First-principles data

AlInSb2 in R3m / HSE06 hybrid DFT / atomic volume 32 Å3/atom
ZnSn2HgS4 in C2/m / DFT (PBEsol) / average nearest-neighbor distance at the 6-coordinate S site 2.803 Å
Pd2YGe2 in I4/mmm / HSE06 hybrid DFT / heat of formation -1.0 eV per atom
Al2SeSCl2 in Pm / HSE06+D3 / calculated Eg 4.7 eV
NbHfGe2 in Imm2, lattice parameters set to HfMoGe2 values / r2SCAN meta-GGA / N(E) within ~0.2 eV of EF 0.844 states/eV per atom / Fermi-surface average of vF 2.310 10⁵ m/s / directionally averaged bare plasma frequency 3.119 eV / ⟨ρλ⟩ (orientational average) 14.86 10⁻¹⁶ Ω m²
HfSrO3 in Cmcm, (010) plane strained biaxially by -1.5% / HSE06 hybrid DFT / calculated Eg 5.7 eV; vs measured: unstrained HfSrO3 (cubic perovskite, Pm-3m): band gap 6.1 eV
Cu3AsSe4 in I-42m, [110]–[001] shear strain: +1.5% / r2SCAN meta-GGA (remark: without LO-TO splitting) / highest-frequency Γ mode without LO–TO splitting 228 cm^-1
SnGe in P3m1, (11-20) plane strained biaxially by -0.75% / r2SCAN meta-GGA / atomic volume 28 Å3/atom
PdTa in P4/nmm, -0.8% uniaxial strain parallel to [100] / HISS / atomic volume 16 Å3/atom
Ga5IrHf in P4/mmm / PET-OMat-S (machine-learned potential) (remark: without LO-TO splitting) / highest-frequency Γ mode without LO–TO splitting 237 cm^-1
Ti2O in Pnnm / r²SCAN+SOC / N(E) within ~0.2 eV of EF 0.339 states/eV per atom
CSe2 in Cmce, pressure: 1.5 GPa / HISS / calculated Eg 2.7 eV